Computed values

Formula & Symmetry & Case & Functional & Remark & Result \\
\hline
lanthanum tantalate & P4/nbm, no. 125 & - & rev-vdW-DF2 & doubtful: it includes the strain energy of another functional's geometry & formation energy from the elements -3.42 eV per atom \\
Lu$_2$OSeF$_2$ & R$\bar{3}$m, no. 166 & -1% biaxial strain parallel to (11$\bar{2}$0) & DFT (r2SCAN) & - & cell length c 41.34 Å; D$_{calc}$ 9.170 g/cc; avg. NN distance r$_{NN}$ 2.317 Å; minimum first-shell coordination distance d$_{min}$ of F 2.207 Å; longest F–neighbour distance in the first coordination sphere 2.499 Å; lattice strain perpendicular to the (11$\bar{2}$0) planes 0.837 % \\